At the r2SCAN level, YNiIr2Si2 (space group Imma) shows an imaginary part of the dielectric constant due to interband transitions at 3 eV of 12 and an imaginary part of the dielectric constant due to interband transitions at 5 eV of 9.3. At the r2SCAN level, DyPdPb (space group P-62m) shows an imaginary part of the dielectric constant due to interband transitions at 3 eV of 19 and an imaginary part of the dielectric constant due to interband transitions at 5 eV of 8.3. At the r2SCAN level, intermetallic Y3Ir2PtIn3 (space group P-62m) shows an imaginary part of the dielectric constant due to interband transitions at 0.5 eV of 53, an imaginary part of the dielectric constant due to interband transitions at 0.75 eV of 48, an imaginary part of the dielectric constant due to interband transitions at 1 eV of 34, an imaginary part of the dielectric constant due to interband transitions at 1.25 eV of 29, an imaginary part of the dielectric constant due to interband transitions at 1.5 eV of 22 and an imaginary part of the dielectric constant due to interband transitions at 2 eV of 11. At the r2SCAN level, nickel rhodium zinc germanide (NiRh4Zn2Ge) (space group P4/mmm) shows an imaginary part of the dielectric constant due to interband transitions at 0.5 eV of 34, an imaginary part of the dielectric constant due to interband transitions at 0.75 eV of 36, an imaginary part of the dielectric constant due to interband transitions at 1 eV of 40, an imaginary part of the dielectric constant due to interband transitions at 1.25 eV of 32, an imaginary part of the dielectric constant due to interband transitions at 1.5 eV of 28 and an imaginary part of the dielectric constant due to interband transitions at 2 eV of 26. At the r2SCAN level, intermetallic Sc2AuZn16 (space group R3m) shows an imaginary part of the dielectric constant due to interband transitions at 3 eV of 25 and an imaginary part of the dielectric constant due to interband transitions at 5 eV of 5.2. According to r2SCAN, calcium copper arsenide (CaCu6As2) (space group P4/mmm) has an imaginary part of the dielectric constant due to interband transitions at 3 eV of 8.3 and an imaginary part of the dielectric constant due to interband transitions at 5 eV of 5.8. According to r2SCAN, Ba2AuZn4Ga3 (space group P-4m2) has an imaginary part of the dielectric constant due to interband transitions at 3 eV of 10 and an imaginary part of the dielectric constant due to interband transitions at 5 eV of 5.8. At the r2SCAN level, tantalum chromium boride (TaCrB4) (space group P6/mmm) shows an imaginary part of the dielectric constant due to interband transitions at 3 eV of 15 and an imaginary part of the dielectric constant due to interband transitions at 5 eV of 8.6. According to r2SCAN, La5Pd2Ge5 (space group C2/m) has an imaginary part of the dielectric constant due to interband transitions at 0.5 eV of 39, an imaginary part of the dielectric constant due to interband transitions at 0.75 eV of 41, an imaginary part of the dielectric constant due to interband transitions at 1 eV of 35, an imaginary part of the dielectric constant due to interband transitions at 1.25 eV of 26, an imaginary part of the dielectric constant due to interband transitions at 1.5 eV of 20 and an imaginary part of the dielectric constant due to interband transitions at 2 eV of 15. According to r2SCAN, manganese silicide (Mn2Si) (space group P63/mmc) has an imaginary part of the dielectric constant due to interband transitions at 3 eV of 12 and an imaginary part of the dielectric constant due to interband transitions at 5 eV of 8.2. At the r2SCAN level, intermetallic Y2MgPd3Al4 (space group P-4m2) shows an imaginary part of the dielectric constant due to interband transitions at 3 eV of 7.3 and an imaginary part of the dielectric constant due to interband transitions at 5 eV of 6.2. At the r2SCAN level, Y6PS5 (space group C2/m) shows an imaginary part of the dielectric constant due to interband transitions at 0.5 eV of 64, an imaginary part of the dielectric constant due to interband transitions at 0.75 eV of 12, an imaginary part of the dielectric constant due to interband transitions at 1 eV of 4.5, an imaginary part of the dielectric constant due to interband transitions at 1.25 eV of 2.4, an imaginary part of the dielectric constant due to interband transitions at 1.5 eV of 1.6 and an imaginary part of the dielectric constant due to interband transitions at 2 eV of 1.1. According to r2SCAN, vanadium iron ruthenium silicide (VFeRuSi) (space group F-43m) has an imaginary part of the dielectric constant due to interband transitions at 0.5 eV of 43, an imaginary part of the dielectric constant due to interband transitions at 0.75 eV of 28, an imaginary part of the dielectric constant due to interband transitions at 1 eV of 34, an imaginary part of the dielectric constant due to interband transitions at 1.25 eV of 28, an imaginary part of the dielectric constant due to interband transitions at 1.5 eV of 28 and an imaginary part of the dielectric constant due to interband transitions at 2 eV of 27. According to r2SCAN, intermetallic Y3Rh3Ga8 (space group Immm) has an imaginary part of the dielectric constant due to interband transitions at 3 eV of 16 and an imaginary part of the dielectric constant due to interband transitions at 5 eV of 9.3. At the r2SCAN level, CuCoTe4 (space group C2/m) shows an imaginary part of the dielectric constant due to interband transitions at 3 eV of 11 and an imaginary part of the dielectric constant due to interband transitions at 5 eV of 5.7. According to r2SCAN+rVV10, AcSbS (space group P4/nmm) has an imaginary part of the dielectric constant due to interband transitions at 0.5 eV of 0.37, an imaginary part of the dielectric constant due to interband transitions at 0.75 eV of 0.85, an imaginary part of the dielectric constant due to interband transitions at 1 eV of 14, an imaginary part of the dielectric constant due to interband transitions at 1.25 eV of 8.6, an imaginary part of the dielectric constant due to interband transitions at 1.5 eV of 4.2 and an imaginary part of the dielectric constant due to interband transitions at 2 eV of 2.9. According to r2SCAN, LaRh2Sb (space group Pnma) has an imaginary part of the dielectric constant due to interband transitions at 0.5 eV of 42, an imaginary part of the dielectric constant due to interband transitions at 0.75 eV of 32, an imaginary part of the dielectric constant due to interband transitions at 1 eV of 30, an imaginary part of the dielectric constant due to interband transitions at 1.25 eV of 24, an imaginary part of the dielectric constant due to interband transitions at 1.5 eV of 26 and an imaginary part of the dielectric constant due to interband transitions at 2 eV of 18. At the r2SCAN level, zinc arsenide (ZnAs) (space group Cm) shows an imaginary part of the dielectric constant due to interband transitions at 0.5 eV of 2.1, an imaginary part of the dielectric constant due to interband transitions at 0.75 eV of 3.2, an imaginary part of the dielectric constant due to interband transitions at 1 eV of 4.1, an imaginary part of the dielectric constant due to interband transitions at 1.25 eV of 5.0, an imaginary part of the dielectric constant due to interband transitions at 1.5 eV of 6.0 and an imaginary part of the dielectric constant due to interband transitions at 2 eV of 11. According to r2SCAN, Ru2AlSi (space group P4/mmm) has an imaginary part of the dielectric constant due to interband transitions at 3 eV of 13 and an imaginary part of the dielectric constant due to interband transitions at 5 eV of 7.4. At the r2SCAN level, yttrium platinum boride (Y2Pt6B) (space group P-3m1) shows an imaginary part of the dielectric constant due to interband transitions at 3 eV of 23 and an imaginary part of the dielectric constant due to interband transitions at 5 eV of 8.9. According to r2SCAN, intermetallic ScPd6Ag (space group P4/mmm) has an imaginary part of the dielectric constant due to interband transitions at 3 eV of 12 and an imaginary part of the dielectric constant due to interband transitions at 5 eV of 5.7. At the r2SCAN+rVV10 level, iridium vanadium selenide (IrVSe4) (space group Cm) shows an imaginary part of the dielectric constant due to interband transitions at 3 eV of 15 and an imaginary part of the dielectric constant due to interband transitions at 5 eV of 7.9. At the r2SCAN level, calcium indium germanide (CaIn2Ge2) (space group P-3m1) shows an imaginary part of the dielectric constant due to interband transitions at 0.5 eV of 14, an imaginary part of the dielectric constant due to interband transitions at 0.75 eV of 4.8, an imaginary part of the dielectric constant due to interband transitions at 1 eV of 3.0, an imaginary part of the dielectric constant due to interband transitions at 1.25 eV of 4.8, an imaginary part of the dielectric constant due to interband transitions at 1.5 eV of 11 and an imaginary part of the dielectric constant due to interband transitions at 2 eV of 24. At the r2SCAN level, intermetallic Sr2Pt3Al9 (space group Cmcm) shows an imaginary part of the dielectric constant due to interband transitions at 0.5 eV of 25, an imaginary part of the dielectric constant due to interband transitions at 0.75 eV of 18, an imaginary part of the dielectric constant due to interband transitions at 1 eV of 6.6, an imaginary part of the dielectric constant due to interband transitions at 1.25 eV of 5.7, an imaginary part of the dielectric constant due to interband transitions at 1.5 eV of 13 and an imaginary part of the dielectric constant due to interband transitions at 2 eV of 24. At the r2SCAN level, intermetallic Sr4NiGa3 (space group Pmm2) shows an imaginary part of the dielectric constant due to interband transitions at 0.5 eV of 56, an imaginary part of the dielectric constant due to interband transitions at 0.75 eV of 33, an imaginary part of the dielectric constant due to interband transitions at 1 eV of 19, an imaginary part of the dielectric constant due to interband transitions at 1.25 eV of 16, an imaginary part of the dielectric constant due to interband transitions at 1.5 eV of 18 and an imaginary part of the dielectric constant due to interband transitions at 2 eV of 11. At the r2SCAN level, yttrium copper gold germanide (YCuAuGe2) (space group I-4m2) shows an imaginary part of the dielectric constant due to interband transitions at 3 eV of 14 and an imaginary part of the dielectric constant due to interband transitions at 5 eV of 9.8. At the r2SCAN level, K5(CN2)3 (space group Im-3m) shows an imaginary part of the dielectric constant due to interband transitions at 0.5 eV of 0.12, an imaginary part of the dielectric constant due to interband transitions at 0.75 eV of 0.00, an imaginary part of the dielectric constant due to interband transitions at 1 eV of 0.00, an imaginary part of the dielectric constant due to interband transitions at 1.25 eV of 0.00, an imaginary part of the dielectric constant due to interband transitions at 1.5 eV of 0.00 and an imaginary part of the dielectric constant due to interband transitions at 2 eV of 0.00. According to r2SCAN, barium gold indium germanide (BaAu2InGe) (space group P4/nmm) has an imaginary part of the dielectric constant due to interband transitions at 3 eV of 10 and an imaginary part of the dielectric constant due to interband transitions at 5 eV of 6.7. According to r2SCAN, Hf2PtN (space group Cmcm) has an imaginary part of the dielectric constant due to interband transitions at 0.5 eV of 66, an imaginary part of the dielectric constant due to interband transitions at 0.75 eV of 40, an imaginary part of the dielectric constant due to interband transitions at 1 eV of 24, an imaginary part of the dielectric constant due to interband transitions at 1.25 eV of 20, an imaginary part of the dielectric constant due to interband transitions at 1.5 eV of 15 and an imaginary part of the dielectric constant due to interband transitions at 2 eV of 16. At the r2SCAN level, intermetallic HfCu5Al7 (space group Imm2) shows an imaginary part of the dielectric constant due to interband transitions at 0.5 eV of 80, an imaginary part of the dielectric constant due to interband transitions at 0.75 eV of 53, an imaginary part of the dielectric constant due to interband transitions at 1 eV of 41, an imaginary part of the dielectric constant due to interband transitions at 1.25 eV of 35, an imaginary part of the dielectric constant due to interband transitions at 1.5 eV of 32 and an imaginary part of the dielectric constant due to interband transitions at 2 eV of 30. At the r2SCAN level, intermetallic Mg3Ag4Zn2 (space group C2/m) shows an imaginary part of the dielectric constant due to interband transitions at 0.5 eV of 60, an imaginary part of the dielectric constant due to interband transitions at 0.75 eV of 19, an imaginary part of the dielectric constant due to interband transitions at 1 eV of 7.3, an imaginary part of the dielectric constant due to interband transitions at 1.25 eV of 4.8, an imaginary part of the dielectric constant due to interband transitions at 1.5 eV of 3.0 and an imaginary part of the dielectric constant due to interband transitions at 2 eV of 7.7. At the r2SCAN level, strontium platinum aluminum silicide (SrPt2AlSi) (space group P4/nmm) shows an imaginary part of the dielectric constant due to interband transitions at 3 eV of 6.3 and an imaginary part of the dielectric constant due to interband transitions at 5 eV of 4.3.